the elementary reaction Ti(CH3)Cl3* → Ti(CH2)Cl3* + H* on the Si-terminated (111) surface of C54-phase TiSi2 at a preadsorbed I coverage of 5.9 nm⁻² (periodic surface cell of 1.36 square nanometres) was studied in harmonic transition-state theory on RPBE//rev-vdW-DF2 (remark: an adsorbed state may be short-lived; the layer has a lower arrangement that the search missed; the surface itself rearranges; may be too fast, as any rise to the separated fragments isn't counted; the reactant is unbound in this method, so this means little), where its log10 kf(200 °C) in s⁻¹ equals -15.2, its log10 kf(300 °C) in s⁻¹ equals -10.5 and its log10 kf(400 °C) in s⁻¹ equals -7.2. the reaction acac* → CH3CCHC(CH3)O* + O* on Al/Cu-terminated θ-CuAl2(101) (acac: acetylacetonate) was studied in harmonic transition-state theory on optB88-vdW//rev-vdW-DF2 (remark: the same calculation in rev-vdW-DF2 missed its lab check on barriers), where its log10 kf(200 °C) in s⁻¹ equals 8.2, its log10 kf(300 °C) in s⁻¹ equals 8.8 and its log10 kf(400 °C) in s⁻¹ equals 9.1. the reaction Co(iPr-dad)2* → Co(iPr-dad)* + iPr-dad* on Co/Si-terminated CoSi(100) precovered with 3.8 I per nm² (1.56 nm² cell, iPr-dad: 1,4-diisopropyl-1,4-diazabutadiene) was studied in harmonic transition-state theory on optB88-vdW//rev-vdW-DF2 (remark: the same calculation in rev-vdW-DF2 missed its lab check on clean surfaces' barriers; the barrier may be too high, as the path starts above the reactants' lowest state; the search may have missed a lower arrangement of the layer; a lower path may have been missed; DFT didn't follow the whole path; may be too fast, as any rise to the separated fragments isn't counted), where its log10 kf(200 °C) in s⁻¹ equals -3.3, its log10 kf(300 °C) in s⁻¹ equals -0.5 and its log10 kf(400 °C) in s⁻¹ equals 1.5. Within harmonic transition-state theory on r²SCAN+rVV10//rev-vdW-DF2, Ir(C2H5)(CO)3* dissociation into Ir(CO)3* and C2H5* on Ir(111) (remark: the same calculation in rev-vdW-DF2 missed its lab check on barriers; a ligand is bound by another atom than usual) is found to have a log10 kf(200 °C) in s⁻¹ of 1.3, a log10 kf(300 °C) in s⁻¹ of 3.3 and a log10 kf(400 °C) in s⁻¹ of 4.6. the reaction MoCp2Cl2* → MoCp2Cl* + Cl* on Mo(110) precovered with 3.4 C2H5 per nm² (1.75 nm² cell) was studied in harmonic transition-state theory on optB88-vdW//rev-vdW-DF2 (remark: the same calculation in rev-vdW-DF2 missed its lab check on clean surfaces' barriers; an adsorbed state may be short-lived; it may split as it lands; may be too fast, as any rise to the separated fragments isn't counted), where its log10 kf(200 °C) in s⁻¹ equals 8.6, its log10 kf(300 °C) in s⁻¹ equals 9.2 and its log10 kf(400 °C) in s⁻¹ equals 9.7. Within harmonic transition-state theory on r²SCAN+rVV10//rev-vdW-DF2, RhO(hfac)(ads) → Rh(hfac)(ads) + O(ads) on Rh(100) (hfac: hexafluoroacetylacetonate) (remark: the same calculation in rev-vdW-DF2 missed its lab check on barriers) is found to have a log10 kf(200 °C) in s⁻¹ of 7.5, a log10 kf(300 °C) in s⁻¹ of 8.5 and a log10 kf(400 °C) in s⁻¹ of 9.2. the reaction MoCl4* → MoCl3* + Cl* on Si-terminated Mo3Si(110) precovered with 8.9 Si per nm² (1.35 nm² cell) was studied in harmonic transition-state theory on rev-vdW-DF2 (remark: this method missed its lab check on clean surfaces' barriers; no saddle was found on the path; may be too fast, as any rise to the separated fragments isn't counted), where its log10 kf(200 °C) in s⁻¹ equals 13.0, its log10 kf(300 °C) in s⁻¹ equals 13.1, its log10 kf(400 °C) in s⁻¹ equals 13.1 and its log10 of the probability of reaction per surface impingement from the gas at 300 °C equals 0.0. the reaction Al(N(CH3)2)F2* → AlF2* + N(CH3)2* on Al-terminated Ni2Al3(10-11) was studied in harmonic transition-state theory on RPBE//rev-vdW-DF2 (remark: the barrier may be far too high, as the path may not begin at the reactant's lowest pose), where its log10 kf(200 °C) in s⁻¹ equals 2.1, its log10 kf(300 °C) in s⁻¹ equals 4.1, its log10 kf(400 °C) in s⁻¹ equals 5.4, its log10 of the site-normalized backward rate constant in s⁻¹ at unit coverages, 300 °C equals 5.4 and its log10 of the probability of reaction per surface impingement from the gas at 300 °C equals 0.0.